Computed values

At the r²SCAN+rVV10 level, LiSc<sub>3</sub>I<sub>8</sub> (space group R-3m) shows a magnitude of the Sc spin magnetic moment with spin-orbit coupling of 0.46 μ_B and a total spin moment (SOC included) of 2.00 μB per formula unit. At the r2SCAN level, LaPd<sub>2</sub>In (space group P6<sub>3</sub>/mmc) shows an interband imaginary permittivity ε″ at 3 eV of 9.7 and an interband imaginary permittivity ε″ at 5 eV of 7.5. At the r²SCAN+rVV10 level, MnFeS<sub>2</sub> (space group P-4m2) shows a valence-band hole effective mass within the ab plane of 3.9 m_e and a hole effective mass along the c axis of 9.1 m_e. At the r2SCAN level, SmCuSn (space group P6<sub>3</sub>mc) (remark: metallic, and in good metals electrons carry most of the heat) shows an electronic thermal conductivity κ<sub>e</sub> at 300 K estimated using the Wiedemann-Franz law of 22 W/m-K, a B/G of 1.53, a longitudinal wave velocity of 4.30 km/s, a sound velocity v<sub>T</sub> (shear mode) of 2.54 km/s, an average sound velocity of 2.81 km/s, a Debye temperature θ<sub>D</sub> of 297 K and a minimum lattice thermal conductivity of 0.66 W/m-K. At the r2SCAN level, CoMnS4 (space group P21/c) shows an elastic tensor component C<sub>11</sub> of 232 GPa, an elastic tensor component C<sub>12</sub> of 38.9 GPa, an elastic tensor component C<sub>13</sub> of 63.0 GPa, an elastic tensor component C<sub>22</sub> of 225 GPa, an elastic tensor component C<sub>23</sub> of 44.5 GPa and an elastic tensor component C<sub>33</sub> of 208 GPa. At the r2SCAN level, Ti<sub>4</sub>Rh<sub>3</sub> (space group R-3) shows a 450 nm reflectance of 43 %, a 550 nm reflectance of 54 %, a 633 nm reflectance of 62 % and a 650 nm reflectance of 63 %. At the r2SCAN level, BaLa<sub>2</sub>(TeO<sub>6</sub>)(O<sub>2</sub>) (space group P-1) shows a mean Bader charge on barium atoms of 1.67 e, a mean Bader charge on lanthanum atoms of 2.20 e, a mean Bader charge on tellurium atoms of 3.40 e and a mean Bader charge on oxygen atoms of -1.18 e. According to r2SCAN, LaAg<sub>7</sub>Al<sub>5</sub> (space group Imm2) has an aluminum 3p occupation number per atom of 2.5 and a centre of gravity of the occupied Al 3p states with respect to the Fermi energy of -3.62 eV.